Calculated properties

- bare TiN(100), reaction Ru(tmm)(CO)3 → Ru(tmm)(CO)2* + CO* (Ru(tmm)(CO)3 = tricarbonyl(trimethylenemethane)ruthenium) at a full inhibitor layer of isopropanol (bound by iPrOH → C3H7O* + ½ H2; 5.0 per nm²), 1.78 nm² cell: r2SCAN+rVV10 (remark: not checked against measurements) E_TS relative to the separated reactants 1.92 eV, E_a from the adsorbed state 2.38 eV, inhibitor-induced shift in transition-state energy (inhibited minus uninhibited surface, each at its best site) 2.68 eV, reaction energy from the separated reactants to the adsorbed products 0.71 eV
- bare (111) face of copper, reaction Ru(tmm)(CO)3 → Ru(CO)3* + tmm* (Ru(tmm)(CO)3 = tricarbonyl(trimethylenemethane)ruthenium) at a full inhibitor layer of 1,3-diisopropylimidazol-2-ylidene (bound by IiPr → IiPr*; 1.3 per nm²), 1.48 nm² surface unit cell: r2SCAN+rVV10 (remark: not checked against measurements; from a constrained structure, not a true saddle; the top may be a constrained point on the way into the layer) E_TS relative to the separated reactants 0.64 eV, inhibitor-induced shift in transition-state energy (inhibited minus uninhibited surface, each at its best site) 1.18 eV
- amorphous HfO2 surface bearing 6.7 OH groups per nm², reaction O-H* + Hf(NMe2)4 → O-Hf(NMe2)3* + HNMe2 (Hf(NMe2)4 = tetrakis(dimethylamido)hafnium) at a full inhibitor layer of p-toluidine (bound by toluidine + OH* → C7H8N* + H2O; 4.2 per nm²), less one molecule per cell,, 1.19 nm² surface unit cell: HSE06-D3(BJ)//r2SCAN+rVV10 (remark: not checked against measurements; from a constrained structure, not a true saddle; one patch of a glass that a learned potential made) E_TS relative to the separated reactants 2.10 eV, E_a from the adsorbed state 3.02 eV, inhibitor-induced shift in transition-state energy (inhibited minus uninhibited surface, each at its best site) 4.16 eV
- bare Ru(0001), reaction CoCp2 → C10H9Co* + H* (by C-H scission; CoCp2 = bis(cyclopentadienyl)cobalt) at a full inhibitor layer of (dimethylamino)trimethylsilane (bound by SiMe3(NMe2) → SiC5H14N* + ½ H2; 1.9 per nm²), 1.57 nm² cell: r2SCAN+rVV10 (remark: not checked against measurements; an unconfirmed saddle; the inhibitors move aside, over an unknown barrier) E_TS relative to the separated reactants -0.03 eV, E_a from the adsorbed state 0.61 eV, inhibitor-induced shift in transition-state energy (inhibited minus uninhibited surface, each at its best site) 1.58 eV
- bare (110) face of tungsten, reaction TaCl5 → TaCl4* + Cl* at a full inhibitor layer of aniline (bound by aniline → C6H6N* + ½ H2; 2.7 per nm²), 1.48 nm² surface unit cell: r2SCAN+rVV10 (remark: not checked against measurements; an unconfirmed saddle) E_TS relative to the separated reactants -1.23 eV, E_a from the adsorbed state 0.09 eV, inhibitor-induced shift in transition-state energy (inhibited minus uninhibited surface, each at its best site) 3.27 eV